Calculated properties

Crystal & Space group & System & Theory & Remark & Defect formation energy [eV] \\
\hline
SnPtSe₄ & - & point defect V_{Se}⁰ (next to 1 Pt and 2 Sn) in a sheet, in-plane strain εxx = εyy = -2%, 36 atoms per cell, elemental reference states & DFT (PBEsol) & - & 1.52 \\
PtSSe & - & neutral S-on-Se antisite in a sheet, 36-atom cell, from the pure elements & DFT (PBE) & doubtful: it includes the strain energy of another functional's geometry & -0.20 \\
GeBi3SbSe7 & P3m1 & neutral Sb-on-Se antisite (site 5 of 7), 36-atom cell, from the pure elements & DFT-LDA & doubtful: it includes the strain energy of another functional's geometry & 1.55 \\
ordered Ge₁.₅Si₁.₅N₄ & P6̄, no. 174 & point defect Nᵢ⁰, pure-element reservoirs, 28-atom supercell & SevenNet-l3i5 (machine-learned potential) & - & 3.94 \\
WVN₂ & P6₃/mmc, no. 194 & point defect Bᵢ⁰, pure-element reservoirs, 32-atom supercell & DFT (PBEsol) & doubtful: it includes the strain energy of another functional's geometry & 3.54 \\
TlInN₂ & P3m1, no. 156 & point defect Nᵢ⁰, pure-element reservoirs, 32-atom supercell & PET-OMat-S (machine-learned potential) & - & 2.70 \\
W₂Mo₂S₇Se & Pm, no. 6 & point defect S_{Mo}⁰ (next to 6 S), pure-element reservoirs, 24-atom supercell & MACE-MPA-0+D3(BJ) (machine-learned potential) & - & 4.97 \\
ordered Sb₂Se₁.₅Te₁.₅ & P1, no. 1 & point defect Te_{Sb}⁰ (site 2 of 4), pure-element reservoirs, 30-atom supercell & PET-OMAD-S+D3(BJ) (machine-learned potential) & - & 0.69 \\
2H-SiC & P6₃mc, no. 186 & point defect V_{Si}⁰, +1.5% biaxial (0001) strain, 36-atom supercell, C-rich conditions & PBE+D3 & doubtful: it includes the strain energy of another functional's geometry & 6.94 \\
CoNiSi₄ & R3̄m, no. 166 & point defect Ni_{Si}⁰ (10-fold site), pure-element reservoirs, 24-atom supercell & DFT (PBEsol) & - & 1.15 \\
Ru₂WN₃ & P3m1, no. 156 & point defect V_{W}⁰ (site 2 of 2), pure-element reservoirs, 48-atom supercell & r2SCAN meta-GGA & doubtful: it includes the strain energy of another functional's geometry & 1.68 \\
Li3BS3 & Pnma & neutral S vacancy (site 2 of 2), 28-atom cell, from the pure elements & PET-OMat-S (machine-learned potential) & - & 3.83 \\
WMoS₂Te₂ & P3m1, no. 156 & point defect V_{Mo}⁰ (next to 3 S and 3 Te), pure-element reservoirs, 36-atom supercell & PBE+D3(BJ) & - & 3.89 \\
Si₃CO₈ & C2, no. 5 & point defect Hᵢ⁰, pure-element reservoirs, 24-atom supercell & r2SCAN meta-GGA & doubtful: it includes the strain energy of another functional's geometry & 1.40 \\
W₂MoGe₂Si₄ & Fmm2, no. 42 & point defect V_{Si}⁰ (next to 2 Ge, 3 Mo, 3 Si and 2 W), pure-element reservoirs, 27-atom supercell & DFT-LDA & doubtful: it includes the strain energy of another functional's geometry & 2.86 \\
GaAlAsSb & R3m, no. 160 & point defect Ga_{As}⁰, pure-element reservoirs, 28-atom supercell & DFT (PBEsol) & - & 1.73 \\
Ga₂Al₃P₄As & Cm, no. 8 & point defect Ga_{P}⁰ (site 3 of 4), pure-element reservoirs, 30-atom supercell & PET-OMat-S+D3(BJ) (machine-learned potential) & - & 3.53 \\
HfNbCN & R3m & neutral Hf-on-Nb antisite, 28-atom cell, from the pure elements & r²SCAN+SOC & doubtful: it includes the strain energy of another functional's geometry & -1.31 \\
C15 ZrNi₂ & - & point defect Zr_{Ni}⁰, 24-atom host supercell, Ni-rich regime & DFT (PBEsol) & doubtful: it includes the strain energy of another functional's geometry & 1.56 \\
AgBiS2 & R-3m & neutral Ag interstitial, 28-atom cell, from the pure elements & DFT (PBEsol) & - & 1.85 \\
Zr₂GeSiO₈ & I4̄, no. 82 & point defect V_{O}⁰ (next to 1 Si), pure-element reservoirs, 24-atom supercell & DFT-LDA & doubtful: it includes the strain energy of another functional's geometry & 6.41 \\
ordered Sn₀.₁₂₅Si₀.₃₇₅Ge₀.₅ & Cm, no. 8 & point defect Si_{Ge}⁰ (site 2 of 4), pure-element reservoirs, 32-atom supercell & r2SCAN meta-GGA & doubtful: it includes the strain energy of another functional's geometry & 0.09 \\
GeBi2Sb2Te7 & P3m1 & neutral Te-on-Bi antisite (site 2 of 2), 36-atom cell, from the pure elements & PET-OMat-S (machine-learned potential) & doubtful: it includes the strain energy of another functional's geometry & 1.01 \\
NbTi3O8 & Cmmm & neutral Ti vacancy (site 1 of 2), 24-atom cell, from the pure elements & SevenNet-l3i5 (machine-learned potential) & - & 9.40 \\